Computed values

Q: What does r²SCAN+U give for GdMnO3 (space group Pnma)?
A: The rms displacement at 298 K (Gd, a) is 0.065 Å, the rms displacement at 298 K (Gd, b) is 0.069 Å, the rms displacement at 298 K (Gd, c) is 0.070 Å, the rms displacement at 298 K (Mn, a) is 0.071 Å, the rms displacement at 298 K (Mn, b) is 0.059 Å and the rms displacement at 298 K (Mn, c) is 0.061 Å.

Task: estimate the DFT-r2SCAN result for Cs2HfGe3O9 (space group P6_3/m).
Answer: rms displacement at 298 K (O, c) 0.129 Å and rms displacement at 298 K (O, perpendicular to c) 0.112 Å

Task: estimate the DFT-r2SCAN result for BaCu(CO3)F2 (space group Pbcm).
Answer: rms displacement at 298 K (F, a) 0.136 Å, rms displacement at 298 K (F, b) 0.134 Å and rms displacement at 298 K (F, c) 0.098 Å

Q: What does DFT-r2SCAN give for CaMgSnO4 (space group Imma)?
A: The rms displacement at 298 K (Ca, a) is 0.081 Å, the rms displacement at 298 K (Ca, b) is 0.082 Å, the rms displacement at 298 K (Ca, c) is 0.080 Å, the rms displacement at 298 K (Mg, a) is 0.081 Å, the rms displacement at 298 K (Mg, b) is 0.082 Å and the rms displacement at 298 K (Mg, c) is 0.082 Å.

Q: What does DFT-r2SCAN give for ordered Mg0.25Cd0.75O (space group Cmmm)?
A: The rms displacement at 298 K (O, a) is 0.085 Å, the rms displacement at 298 K (O, b) is 0.086 Å and the rms displacement at 298 K (O, c) is 0.086 Å.

Q: What does DFT-r2SCAN give for BaAg2Sn2 (space group I4/mmm)?
A: The rms displacement at 298 K (Ba, c) is 0.134 Å, the rms displacement at 298 K (Ba, perpendicular to c) is 0.103 Å, the rms displacement at 298 K (Ag, c) is 0.134 Å, the rms displacement at 298 K (Ag, perpendicular to c) is 0.173 Å, the rms displacement at 298 K (Sn, c) is 0.150 Å and the rms displacement at 298 K (Sn, perpendicular to c) is 0.134 Å.

Task: estimate the DFT-r2SCAN result for Sr3P6O6N8 (space group P-3).
Answer: rms displacement at 298 K (N, c) 0.083 Å and rms displacement at 298 K (N, perpendicular to c) 0.076 Å

Q: What does DFT-r2SCAN give for Na2MnCr2Se6 (space group C2/m)?
A: The rms displacement at 298 K (Cr, a) is 0.080 Å, the rms displacement at 298 K (Cr, b) is 0.081 Å, the rms displacement at 298 K (Cr, c) is 0.110 Å, the rms displacement at 298 K (Se, a) is 0.091 Å, the rms displacement at 298 K (Se, b) is 0.091 Å and the rms displacement at 298 K (Se, c) is 0.108 Å.

Q: What does DFT-r2SCAN give for MgBeSn2P4 (space group I-4)?
A: The rms displacement at 298 K (P, c) is 0.089 Å and the rms displacement at 298 K (P, perpendicular to c) is 0.090 Å.

Q: What does r²SCAN+U give for BiCoSbO6 (space group P42nm)?
A: The rms displacement at 298 K (Bi, c) is 0.051 Å, the rms displacement at 298 K (Bi, perpendicular to c) is 0.060 Å, the rms displacement at 298 K (Co, c) is 0.057 Å, the rms displacement at 298 K (Co, perpendicular to c) is 0.073 Å, the rms displacement at 298 K (Sb, c) is 0.050 Å and the rms displacement at 298 K (Sb, perpendicular to c) is 0.058 Å.

Q: What does DFT-r2SCAN give for Ba2Mn2OSe2F2 (space group I4/mmm)?
A: The rms displacement at 298 K (Ba, c) is 0.109 Å, the rms displacement at 298 K (Ba, perpendicular to c) is 0.088 Å, the rms displacement at 298 K (Mn, c) is 0.130 Å, the rms displacement at 298 K (Mn, perpendicular to c) is 0.098 Å, the rms displacement at 298 K (O, c) is 0.162 Å and the rms displacement at 298 K (O, perpendicular to c) is 0.086 Å.

Task: estimate the DFT-r2SCAN result for La2MgO2Se2 (space group P-4m2).
Answer: rms displacement at 298 K (Se, c) 0.096 Å and rms displacement at 298 K (Se, perpendicular to c) 0.103 Å

Task: estimate the DFT-r2SCAN result for La2SiO4(CN2) (space group P2_1/c).
Answer: rms displacement at 298 K (N, a) 0.091 Å, rms displacement at 298 K (N, b) 0.092 Å and rms displacement at 298 K (N, c) 0.107 Å

Q: What does DFT-r2SCAN give for SrIr2Ge2 (space group I4/mmm)?
A: The rms displacement at 298 K (Sr, c) is 0.082 Å, the rms displacement at 298 K (Sr, perpendicular to c) is 0.082 Å, the rms displacement at 298 K (Ir, c) is 0.078 Å, the rms displacement at 298 K (Ir, perpendicular to c) is 0.061 Å, the rms displacement at 298 K (Ge, c) is 0.080 Å and the rms displacement at 298 K (Ge, perpendicular to c) is 0.068 Å.

Q: What does DFT-r2SCAN give for alpha-PrB3O6?
A: The rms displacement at 298 K (O, a) is 0.090 Å, the rms displacement at 298 K (O, b) is 0.083 Å and the rms displacement at 298 K (O, c) is 0.100 Å.

Q: What does r²SCAN+rVV10 give for In2TeS4 (space group I4/m)?
A: The rms displacement at 298 K (In, c) is 0.090 Å, the rms displacement at 298 K (In, perpendicular to c) is 0.145 Å, the rms displacement at 298 K (Te, c) is 0.102 Å, the rms displacement at 298 K (Te, perpendicular to c) is 0.125 Å, the rms displacement at 298 K (S, c) is 0.118 Å and the rms displacement at 298 K (S, perpendicular to c) is 0.121 Å.

Task: estimate the DFT-r2SCAN result for Ca2BiScO6 (space group P21/c).
Answer: rms displacement at 298 K (Sc, a) 0.065 Å, rms displacement at 298 K (Sc, b) 0.063 Å, rms displacement at 298 K (Sc, c) 0.063 Å, rms displacement at 298 K (O, a) 0.085 Å, rms displacement at 298 K (O, b) 0.085 Å and rms displacement at 298 K (O, c) 0.088 Å

Q: What does r²SCAN+rVV10 give for CrTeS4 (space group P2/m)?
A: The rms displacement at 298 K (S, a) is 0.093 Å, the rms displacement at 298 K (S, b) is 0.086 Å and the rms displacement at 298 K (S, c) is 0.101 Å.

Q: What does DFT-r2SCAN give for ordered CuGaTe0.5S1.5 (space group C2)?
A: The rms displacement at 298 K (Te, a) is 0.094 Å, the rms displacement at 298 K (Te, b) is 0.088 Å, the rms displacement at 298 K (Te, c) is 0.092 Å, the rms displacement at 298 K (S, a) is 0.090 Å, the rms displacement at 298 K (S, b) is 0.090 Å and the rms displacement at 298 K (S, c) is 0.091 Å.

Task: estimate the r²SCAN+rVV10 result for Ba2GaSnAs (space group P2_1/m).
Answer: rms displacement at 298 K (Sn, a) 0.122 Å, rms displacement at 298 K (Sn, b) 0.103 Å, rms displacement at 298 K (Sn, c) 0.133 Å, rms displacement at 298 K (As, a) 0.117 Å, rms displacement at 298 K (As, b) 0.114 Å and rms displacement at 298 K (As, c) 0.122 Å

Task: estimate the DFT-r2SCAN result for Li2AgSbS4 (space group I-4).
Answer: rms displacement at 298 K (Li, c) 0.165 Å, rms displacement at 298 K (Li, perpendicular to c) 0.161 Å, rms displacement at 298 K (Ag, c) 0.166 Å, rms displacement at 298 K (Ag, perpendicular to c) 0.182 Å, rms displacement at 298 K (Sb, c) 0.109 Å and rms displacement at 298 K (Sb, perpendicular to c) 0.113 Å

Task: estimate the DFT-r2SCAN result for ZnMn3Cr8S16 (space group R3m).
Answer: rms displacement at 298 K (S, c) 0.081 Å and rms displacement at 298 K (S, perpendicular to c) 0.080 Å

Q: What does r²SCAN+rVV10 give for Cs2Pt3S4 (space group Fmmm)?
A: The rms displacement at 298 K (S, a) is 0.128 Å, the rms displacement at 298 K (S, b) is 0.113 Å and the rms displacement at 298 K (S, c) is 0.146 Å.

Task: estimate the r²SCAN+rVV10 result for CdI2-type MgCl2.
Answer: rms displacement at 298 K (Mg, c) 0.150 Å, rms displacement at 298 K (Mg, perpendicular to c) 0.106 Å, rms displacement at 298 K (Cl, c) 0.129 Å and rms displacement at 298 K (Cl, perpendicular to c) 0.113 Å

Task: estimate the DFT-r2SCAN result for Sr2AgCuO4 (space group P4/mmm).
Answer: rms displacement at 298 K (O, c) 0.108 Å and rms displacement at 298 K (O, perpendicular to c) 0.082 Å

Q: What does DFT-r2SCAN give for SrRuO3 (space group C2/m)?
A: The rms displacement at 298 K (O, a) is 0.074 Å, the rms displacement at 298 K (O, b) is 0.072 Å and the rms displacement at 298 K (O, c) is 0.075 Å.

Q: What does DFT-r2SCAN give for ordered Sr0.5Ca1.5CuO3 (space group Cm)?
A: The rms displacement at 298 K (Cu, a) is 0.064 Å, the rms displacement at 298 K (Cu, b) is 0.057 Å, the rms displacement at 298 K (Cu, c) is 0.082 Å, the rms displacement at 298 K (O, a) is 0.076 Å, the rms displacement at 298 K (O, b) is 0.078 Å and the rms displacement at 298 K (O, c) is 0.097 Å.

Q: What does r²SCAN+rVV10 give for MgMnIn4Se8 (space group R3m)?
A: The rms displacement at 298 K (Mg, c) is 0.119 Å, the rms displacement at 298 K (Mg, perpendicular to c) is 0.123 Å, the rms displacement at 298 K (Mn, c) is 0.111 Å, the rms displacement at 298 K (Mn, perpendicular to c) is 0.147 Å, the rms displacement at 298 K (In, c) is 0.129 Å and the rms displacement at 298 K (In, perpendicular to c) is 0.124 Å.

Q: What does r²SCAN+rVV10 give for CsAu3Se2 (space group P-3m1)?
A: The rms displacement at 298 K (Cs, c) is 0.212 Å, the rms displacement at 298 K (Cs, perpendicular to c) is 0.181 Å, the rms displacement at 298 K (Au, c) is 0.178 Å, the rms displacement at 298 K (Au, perpendicular to c) is 0.185 Å, the rms displacement at 298 K (Se, c) is 0.170 Å and the rms displacement at 298 K (Se, perpendicular to c) is 0.182 Å.

Task: estimate the DFT-r2SCAN result for Cu2HgSnTeS3 (space group Cm).
Answer: rms displacement at 298 K (Cu, a) 0.139 Å, rms displacement at 298 K (Cu, b) 0.137 Å, rms displacement at 298 K (Cu, c) 0.140 Å, rms displacement at 298 K (Hg, a) 0.143 Å, rms displacement at 298 K (Hg, b) 0.169 Å and rms displacement at 298 K (Hg, c) 0.139 Å

Q: What does DFT-r2SCAN give for BaHgO2 (space group R-3m)?
A: The rms displacement at 298 K (Ba, c) is 0.123 Å, the rms displacement at 298 K (Ba, perpendicular to c) is 0.116 Å, the rms displacement at 298 K (Hg, c) is 0.101 Å, the rms displacement at 298 K (Hg, perpendicular to c) is 0.141 Å, the rms displacement at 298 K (O, c) is 0.106 Å and the rms displacement at 298 K (O, perpendicular to c) is 0.149 Å.

Q: What does DFT-r2SCAN give for tetragonal LiYF4?
A: The rms displacement at 298 K (Li, c) is 0.127 Å, the rms displacement at 298 K (Li, perpendicular to c) is 0.105 Å, the rms displacement at 298 K (Y, c) is 0.069 Å, the rms displacement at 298 K (Y, perpendicular to c) is 0.080 Å, the rms displacement at 298 K (F, c) is 0.102 Å and the rms displacement at 298 K (F, perpendicular to c) is 0.107 Å.